r²SCAN+rVV10 run on methylated a-SiO₂ (SiOCH model) with 2.8 Si-CH₃ and 1.4 OH per nm², reaction [C4H12NSi]* + RuCpEt(CO)2 → [C4H12NSi]Ru(C5H5)Et(CO)* + CO (RuCpEt(CO)2 = dicarbonyl(cyclopentadienyl)(ethyl)ruthenium) at a full inhibitor layer of bis(dimethylamino)dimethylsilane (bound by SiMe2(NMe2)2 + H* → SiC4H12N* + C2H7N; 0.7 per nm²), 1.45 nm² supercell (remark: not checked against measurements; one patch of a glass that a learned potential made; the slab may have a lower form) finished: reaction energy from the separated reactants to the adsorbed products = 1.28 eV, ΔE, separated reactants → separated products = 1.28 eV
LAK on r²SCAN geometries run on amorphous 3:2:1 indium-gallium-zinc oxide, O atom (bonded to 2 In and 1 Ga; 2.94 Å from the defect) at an O vacancy (charge +2; the missing O was bonded to 2 In, 1 Ga and 1 Zn; nearest metals Zn at 2.5 Å, In at 2.8 Å, Ga at 2.8 Å, In at 3.3 Å and In at 3.5 Å) (remark: such values missed their lab check; a learned potential made the glass; includes a lasting rearrangement of the glass) finished: ¹⁷O quadrupolar coupling constant C_Q = 5.60 MHz
r²SCAN run on amorphous InGaZnO4 of low density (5.53 g/cm³), O atom (bonded to 1 In and 3 Zn; 3.70 Å from the defect) at an O vacancy holding one H (charge -1; as H on metal; the missing O was bonded to 2 In and 1 Ga; nearest metals In at 1.9 Å, Ga at 1.9 Å, In at 2.1 Å, Zn at 3.9 Å and Zn at 3.9 Å) (remark: such values missed their lab check; a learned potential made the glass; metals trap two of the electrons, and in HSE06 such forms are almost never as stable as charge +1) finished: ¹⁷O quadrupolar coupling constant C_Q = 2.19 MHz, electric-field-gradient (EFG) asymmetry η = 0.71
optB88-vdW//rev-vdW-DF2 run on splitting of BHOC(CH₃)(CHC(CH₃)(O))* on Ru(0001) into co-product adsorbates acetylacetonate (acac*) and BH*, acac: acetylacetonate (remark: not checked against measurements) finished: reaction energy for separately adsorbed reactants and products = 0.48 eV
r²SCAN run on monoclinic hafnia, B interstitial (Bᵢ), q = -1, point group C1 finished: bond length r(B–O) in the defect centre = 1.404 Å, total spin moment m_spin = 0 Bohr magnetons
transition-state theory on rev-vdW-DF2//r²SCAN+rVV10 run on clean TiN(100), reaction [C6H6N]* + Ru(PhEt)(Et-chd) → [C6H6N]Ru(PhEt)* + Et-chd (Ru(PhEt)(Et-chd) = (1-ethyl-1,4-cyclohexadiene)(ethylbenzene)ruthenium) at a full inhibitor layer of aniline (bound by aniline → C6H6N* + ½ H2; 4.5 per nm²), less one molecule per cell,, lateral cell area 1.78 nm², under 10 Pa of gas (remark: not checked against measurements; from a constrained structure, not a true saddle; its electronic state is in doubt; with estimated vibrations) finished: Arrhenius activation energy referenced to the adsorbed state at 250 °C = 2.58 eV, base-10 logarithm of the unimolecular rate constant from the adsorbed state in s⁻¹ at 250 °C = -10.9
PBE0-D3(BJ)/SMD//B3LYP-D4 run on the aqueous cleavage of the Sc-O bond of Sc(OH)2(H2O)-OSc(OH)2(H2O) (a cluster model of Sc2O3) by H2O2 (keeping its O-O bond), 3 further explicit waters, etchant at 1 mol/L, an alternative to the lowest path found, a path on which the metal first binds the new group (remark: this method missed its lab check; the metal has fewer neighbors than in many solids, so may react far more easily than its film; the metal may hold too few waters; ωB97M-V's barriers on metals are below measured ones; forms with a further bridge, which can be much lower, were left out) finished: ΔG‡(25 °C, largest rise from reactants or any earlier minimum) = 52.7 kJ/mol
vdW-DF2 run on PH₃ on an otherwise clean Mo(110) surface, coverage 0.89 per nm², reacted: split into P (on Mo) and 3 × H (on Mo), 3 P-H bonds opened (remark: the same calculation in r2SCAN+rVV10 missed its lab check; other products may be lower) finished: reactive adsorption energy E_ads vs. gas-phase adsorbate (more negative = stronger binding) = -3.38 eV
r²SCAN + Boltzmann transport with a constant mean free path run on ScPdZn in #63, r2SCAN-optimized geometry with lattice parameters a < c < b (remark: not checked against measurements) finished: orbital contribution to the transverse MR ratio (3-axis avg., B·λ = 100 T·nm) = 2.3 %, orbital contribution to the transverse MR ratio (3-axis avg., B·λ = 1000 T·nm) = 42 %, orbital Δρ/ρ (B ∥ I, three-axis average, Bℓ = 100 T nm) = 1.0 %, orbital Δρ/ρ (B ∥ I, three-axis average, Bℓ = 1000 T nm) = 20 %
r²SCAN+rVV10 run on bare (010) surface of α-MoO₃, ligand transfer O* + Hhfac → O-H* + hfac*, which hands hfac to a top Mo atom (originally bonded to 6 O), 1.29 nm² surface cell (remark: not checked against measurements; a surface atom is also pulled from its site; the slab may be too thin) finished: reaction energy referenced to the separated reactants = 0.38 eV
RPBE run on purple gold (AuAl₂) in #225, fluorite structure, uniaxial tension along [110], all other stress components relaxed (remark: the same calculation in r2SCAN missed its lab check) finished: ideal tensile strength (first maximum of the true stress) = 12.1 GPa
RPBE//rev-vdW-DF2 run on CoH(PF₂)* dissociation to Co(PF₂)* + H* on the CoAl(110) surface exposing both Al and Co (remark: this method puts whole depositions too far uphill) finished: reaction energy for separately adsorbed reactants and products = -0.11 eV